With PBEsol on HSE06 geometries, we obtain for Cu on Zn's site next to Li on Zn's site in wurtzite ZnO (P63mc) (charge 0, spin 1, about Cs symmetry, nucleus: Zn with 4 O at 1.96 to 1.97 Å, 3.21 Å from the atom with the most spin, mean of 2 alike) (remark: the isotropic part lacks core polarization) an a_iso(⁶⁷Zn) of -4.33 MHz and an axial component (A∥ − A_iso)/2 of the ⁶⁷Zn hyperfine tensor of -0.56 MHz.